formula & method & remark & result \\
\hline
scission of surface-bound CHOH into surface-bound CH and OH on Mo(110) & harmonic transition-state theory on rev-vdW-DF2 & this method missed its lab check on barriers & log10 k_f(200 °C) in s⁻¹ 11.5; log10 k_f(300 °C) in s⁻¹ 11.9; log10 k_f(400 °C) in s⁻¹ 12.1; common logarithm of the rate constant of the back reaction in s⁻¹ per site, at 300 °C and unit coverages -7.8 \\
C–H activation step C5H6(a) → C5H5(a) + H(a) on ruthenium (10-15) & harmonic transition-state theory on optB88-vdW//rev-vdW-DF2 & the same calculation in rev-vdW-DF2 missed its lab check on barriers & log10 k_f(200 °C) in s⁻¹ 7.9; log10 k_f(300 °C) in s⁻¹ 8.8; log10 k_f(400 °C) in s⁻¹ 9.4; common logarithm of the rate constant of the back reaction in s⁻¹ per site, at 300 °C and unit coverages 3.9; log10 of the fraction of gas-phase collisions with the surface that lead to reaction at 300 °C 0.0 \\